Computed values

rutile germanium dioxide (P4$_2$/mnm, No. 136), Al-for-Ge substitution neighboring a vacant O site, charge 0, spin 1/2, about C2v symmetry, nucleus: O with 3 Ge at 1.87 to 1.93 Å, 1.87 Å from the atom with the most spin
functional: PBEsol on HSE06 geometries
remark: this charge is never the stable one
isotropic ¹⁷O hyperfine coupling a: -150 MHz
axial ¹⁷O hyperfine coupling b (A∥ = a + 2b): -14.8 MHz
quadrupole coupling eQVzz/h of ¹⁷O: 8.83 MHz
net spin on the atom (in its Voronoi cell): 0.105 electrons

monoclinic zirconia (P2$_1$/c, No. 14), Ti-for-Zr substitution neighboring a vacant O site, charge +1, spin 1/2, on the O site with 3 Zr at a mean 2.09 Å, about C1 symmetry, nucleus: O with 1 Ti at 2.09 Å and 3 Zr at 2.16 to 2.30 Å, 2.09 Å from the atom with the most spin
functional: DD-PBE0 on HSE06 geometries
isotropic ¹⁷O hyperfine coupling a: 2.73 MHz
axial ¹⁷O hyperfine coupling b (A∥ = a + 2b): -1.39 MHz
quadrupole coupling eQVzz/h of ¹⁷O: 1.16 MHz
net spin on the atom (in its Voronoi cell): 0.008 electrons

alpha-quartz silica (P3$_2$21, No. 154), Ge-for-Si substitution neighboring a K interstitial, charge 0, spin 1/2, about C1 symmetry, nucleus: O with 1 Si at 1.59 Å, 1 Ge at 1.90 Å and 1 K at 2.56 Å, 1.9 Å from the atom with the most spin
functional: DD-PBE0 on HSE06 geometries
remark: this charge is never the stable one
isotropic ¹⁷O hyperfine coupling a: -158 MHz
axial ¹⁷O hyperfine coupling b (A∥ = a + 2b): -25.9 MHz
quadrupole coupling eQVzz/h of ¹⁷O: -4.43 MHz
net spin on the atom (in its Voronoi cell): 0.164 electrons

magnesium oxide, Li-for-Mg substitution, charge +1, spin 1, about Cs symmetry, nucleus: O with 5 Mg at 2.12 to 2.23 Å and 1 Li at 2.31 Å, with the most spin, mean of 2 alike
functional: DD-PBE0 on HSE06 geometries
remark: HSE06, which gave the structure, may spread the hole too far
isotropic ¹⁷O hyperfine coupling a: -21.5 MHz
axial ¹⁷O hyperfine coupling b (A∥ = a + 2b): -55.0 MHz
quadrupole coupling eQVzz/h of ¹⁷O: -14.5 MHz
net spin on the atom (in its Voronoi cell): 0.732 electrons

A-type lanthanum oxide, Si-for-La substitution neighboring a Sr-for-La substitution, charge +1, spin 1/2, about C1 symmetry, nucleus: O with 1 Si at 1.65 Å and 2 La at 2.62 to 2.73 Å, 2.8 Å from the atom with the most spin
functional: DD-PBE0 on HSE06 geometries
remark: a lower, rearranged state exists
isotropic ¹⁷O hyperfine coupling a: -11.2 MHz
axial ¹⁷O hyperfine coupling b (A∥ = a + 2b): -10.2 MHz
quadrupole coupling eQVzz/h of ¹⁷O: -2.87 MHz
net spin on the atom (in its Voronoi cell): 0.057 electrons

alpha-alumina (R$\bar{3}$c, No. 167), F-for-O substitution neighboring a N-for-O substitution, charge +1, spin 1/2, about C1 symmetry, nucleus: O with 4 Al at 1.85 to 2.02 Å, 2.64 Å from the atom with the most spin
functional: hybrid DFT (HSE06)
isotropic ¹⁷O hyperfine coupling a: -14.0 MHz
axial ¹⁷O hyperfine coupling b (A∥ = a + 2b): -6.73 MHz
quadrupole coupling eQVzz/h of ¹⁷O: 2.49 MHz
field-gradient asymmetry η: 0.56
net spin on the atom (in its Voronoi cell): 0.038 electrons
net s spin on the atom (in its PAW sphere): 0.002 electrons

HZO (Pc, No. 7), Ag-for-Hf substitution, polar orthorhombic phase, Hf and Zr in alternate (001) planes, charge +1, spin 1, about C1 symmetry, nucleus: O with 2 Zr at 2.18 to 2.27 Å, 1 Hf at 2.24 Å, 1 O at 2.35 Å and 1 Ag at 2.52 Å, with the most spin
functional: r²SCAN on HSE06 geometries
remark: a lower, rearranged state exists; in a test radical the isotropic part was over 25% off the all-electron value
isotropic ¹⁷O hyperfine coupling a: -43.1 MHz
axial ¹⁷O hyperfine coupling b (A∥ = a + 2b): -51.4 MHz

HfO2 (Pca21), Mg on Hf's site next to a vacancy of O, charge +1, spin 1/2, on the O site with 3 Hf at a mean 2.10 Å, about C1 symmetry, nucleus: O with 3 Hf at 2.09 to 2.12 Å, 2.62 Å from the atom with the most spin
functional: DD-PBE0 on HSE06 geometries
remark: this charge is never the stable one; the electron may be partly the host's own
isotropic ¹⁷O hyperfine coupling a: -5.18 MHz
axial ¹⁷O hyperfine coupling b (A∥ = a + 2b): -5.69 MHz
quadrupole coupling eQVzz/h of ¹⁷O: 1.12 MHz
net spin on the atom (in its Voronoi cell): 0.030 electrons